Computed values

Calculations on Pd on W's site at the ⟨100⟩ edge dislocation in W (Im-3m) (Burgers vector ⟨100⟩, line along ⟨011⟩, glide plane (011), one defect per 8.9 Å of line) with r2SCAN on PBEsol geometries (remark: this method missed its lab check) yield a dislocation binding energy E_b (E_b > 0 means attraction) of 1.78 eV.
With HSE06 on r2SCAN geometries, we obtain for an O atom (bonded to 2 In and 1 Ga; 3.46 Å from the defect) at an O vacancy holding one H (charge -1; as H on metal; the missing O was bonded to 1 In and 2 Ga; nearest metals In at 1.5 Å, Ga at 2.1 Å, Ga at 2.1 Å, In at 3.2 Å and Ga at 3.4 Å) in amorphous In-Ga-O with In:Ga = 2:1 (remark: such values missed their lab check; a learned potential made the glass; the structure isn't a minimum in HSE06; it may ionize in a larger cell; metals trap two of the electrons, and in HSE06 such forms are almost never as stable as charge +1) a nuclear quadrupole coupling constant C_Q of ¹⁷O of 4.79 MHz.
With binary-encounter-Bethe (BEB) theory on G0W0 levels//ωB97X-D3(BJ), we obtain for gaseous Zn(nPr) (name: propylzinc) (remark: not checked against measurements) a σ_ion (total, electron impact, 50 eV) of 11.8 Å², a σ_ion (total, electron impact, 70 eV) of 12.5 Å², a σ_ion (total, electron impact, 100 eV) of 12.2 Å², a σ_ion (total, electron impact, 200 eV) of 9.95 Å², a σ_ion (total, electron impact, 500 eV) of 6.18 Å² and a σ_ion (total, electron impact, 1000 eV) of 3.88 Å².
Calculations on Cr on Si's site in Si2N2O (Cmc21) (charge +1, spin 1/2, about C1 symmetry, nucleus: O with 1 Si at 1.65 Å and 1 Cr at 1.70 Å, 1.7 Å from the atom with the most spin) with HSE yield a smallest-magnitude principal value of the ¹⁷O hyperfine tensor of 5.78 MHz, an oxygen-17 hyperfine interaction tensor eigenvalue with the middle absolute value of -9.16 MHz, a principal component of A(¹⁷O) with the largest absolute value of 12.7 MHz and a core-polarisation term of the isotropic ¹⁷O HFCC of 0.51 MHz.